PBEsol gives PdIn (space group Pm-3m) (-2% biaxial strain in the (111) plane) an average volume per atom of 16.8 Å^3/atom.
rVV10 gives Sn₃GeS₂Se₆ (space group P3m1) (-0.8% biaxial strain in the (0001) plane) an average volume per atom of 25.2 Å^3/atom.
PBEsol gives Ti2GaN (space group R-3m) (+1.5% shear strain between [1-100] and [0001]) a N(E) within ~0.2 eV of E_F of 0.421 states/eV per atom, a mean magnitude of the group velocity on the Fermi surface of 3.340 10⁵ m/s, a strain energy per atom of 0.918 meV atom⁻¹ and a tangential stress of 1.568 GPa.
LDA gives Sc₃Pd₂Zn₃Si (space group P-62m) a formation energy of -0.67 eV per atom.
SG4 gives LaCuAl6 (space group P4/mmm) a N(E) within ~0.2 eV of E_F of 0.270 states/eV per atom.
HSE06 gives TaV (space group P4/nmm) (2 + 2 superlattice) a theoretical bandgap of 0.00 eV.
r2SCAN+rVV10 predicts that SnSbTe3 (space group P21/m) (on the lattice of GeSbTe3) has a minimum optical phonon frequency ω_min at the Γ point (imaginary modes negative) of 35.90 cm⁻¹.
EAM (force field) predicts that TaPt (space group Pmma) (remark: doubtful: it relaxed to a cell whose proportions differ from the given one's by over 8%) has an average volume per atom of 16.7 Å^3/atom.